First-principles data

Compound; Symmetry; System; Method; Result
Au₂Ag₃; I4/mmm; -; HSE06; density of states within about 0.4 eV of the Fermi energy 0.214 states/eV per atom
Ge₂HfTiO₆; R3m; neutral vacancy on the germanium sublattice (V_{Ge}) (site 1 of 2), 40-atom cell, from the pure elements; MACE-MPA-0 (machine-learned potential); E_f 0.57 eV
Ni₄CuSe₈; F-43m; -; PBEsol; minimum optical phonon frequency ω_min at the Γ point (imaginary modes negative) 88.49 1/cm
V₃Al; Pm-3n; rhenium at the aluminum position (Re_{Al}), 25% Re; PBEsol+SOC; density of states within about 0.4 eV of the Fermi energy 1.180 states/eV per atom
Al₇P₃As₄; Cm; antimony at the phosphorus position (Sb_{P}) (site 3 of 3), 11.1% Sb; HSE06; "lattice constant a 13.18 Å; lattice constant b 3.973 Å; lattice constant c 11.92 Å; mean dopant–neighbour distance over the 4 closest atoms 2.599 Å; volumetric strain based on volume per atom 1.754 %"
Pb2SnSeTe2; P1; -; r2SCAN0+SOC; "calculated largest energy gap near the Fermi level 0.475 eV; calculated energy gap between occupied and unoccupied states 0.475 eV"
VNiGa; P6₃/mmc; -; PBEsol; B0 188 GPa
LuAg₄; C2/m; neutral vacancy on the lutetium sublattice (V_{Lu}), 30-atom cell; HISS; density of states within about 0.4 eV of the Fermi energy 0.290 states/eV per atom